Simulation summary

## Cd2Zn4S5Te (space group P3), -4.5% biaxial strain in the (0001) plane
PET-OMat-S (machine-learned potential) results
E(ε) − E(0): 36.28 meV/atom
⟨σ∥⟩ (tension positive): -5.771 GPa

## rubidium magnesium cadmium fluoride (Rb2MgCdF6) (space group Fm-3m, No. 225), (001)-plane biaxial strain: +2%, cell clamped out of plane
GGA-PBEsol results
E(ε) − E(0): 5.535 meV/atom
⟨σ∥⟩ (tension positive): 2.831 GPa

## monoclinic benzene (C6H6), -3% isotropic strain within the (001) plane
r2SCAN+D3(BJ)-ATM results
E(ε) − E(0): 0.684 meV/atom
⟨σ∥⟩ (tension positive): -0.424 GPa

## barium hafnium oxide (Ba2HfO4) (space group I4/mmm, No. 139), -0.5% isotropic strain within the (110) plane
MACE-MPA-0 (machine-learned potential) results
E(ε) − E(0): 0.592 meV/atom
⟨σ∥⟩ (tension positive): -1.127 GPa

## scandium indium nitride (Sc5InN6) (space group P4/mmm, No. 123), (001)-plane biaxial strain: -3%, cell clamped out of plane
PET-MAD-S 1.6 (machine-learned potential) results
E(ε) − E(0): 35.46 meV/atom
⟨σ∥⟩ (tension positive): -18.10 GPa

## francium potassium bromide (Fr3KBr4) (space group Cmmm, No. 65), +3% strain along the [010] axis, no transverse cell relaxation
PET-MAD-S 1.6 (machine-learned potential) results
remark: doubtful: it relaxed to a cell whose proportions differ from the given one's by over 8%
E(ε) − E(0): 2.421 meV/atom
uniaxial stress σ (positive in tension): 0.515 GPa

## wurtzite ZnPo, +1% isotropic strain within the (0001) plane
PET-MAD-S 1.6 (machine-learned potential) results
E(ε) − E(0): 1.698 meV/atom
⟨σ∥⟩ (tension positive): 0.841 GPa

## Pb2SiGe2 (space group Cm), -2% uniaxial strain along [100]
GGA-PBEsol results
E(ε) − E(0): 2.682 meV/atom
uniaxial stress σ (positive in tension): -1.445 GPa

## Sc2S2Se (space group Immm, No. 71), +4.5% shear, axes [001] and [100]
SCAN+rVV10 results
E(ε) − E(0): 6.341 meV/atom
shear stress τ: 2.077 GPa

## MnRh2WO8 (space group Cmmm), -2.4% biaxial strain in the (100) plane
r²SCAN results
remark: doubtful
E(ε) − E(0): 23.16 meV/atom

## Cu4P3S4 (space group P-1, No. 2), -0.8% isotropic strain within the (001) plane
GGA-PBEsol results
E(ε) − E(0): 0.807 meV/atom
⟨σ∥⟩ (tension positive): -0.831 GPa

## scandium indium gallium oxide (Sc2InGaO6) (space group R3, No. 146), uniaxial strain ε = +1.5% along [11-20]
GGA-PBEsol results
E(ε) − E(0): 1.566 meV/atom
uniaxial stress σ (positive in tension): 3.096 GPa

## tetragonal Ni3P, uniaxial strain ε = -1.2% along [001]
MACE-MPA-0 (machine-learned potential) results
E(ε) − E(0): 0.759 meV/atom
uniaxial stress σ (positive in tension): -1.869 GPa

## In2GaS (space group Cmcm), -3% biaxial strain in the (010) plane, other dimensions held
GGA-PBEsol results
remark: doubtful
E(ε) − E(0): 16.32 meV/atom

## intermetallic Cd4Pd2GaAl (space group P-6m2, No. 187), -1.2% isotropic strain within the (0001) plane
GGA-PBEsol results
remark: doubtful
E(ε) − E(0): 3.282 meV/atom

## rock-salt BaS (space group Fm-3m), +2.4% biaxial strain in the (111) plane
GGA-PBEsol results
E(ε) − E(0): 7.713 meV/atom
⟨σ∥⟩ (tension positive): 1.630 GPa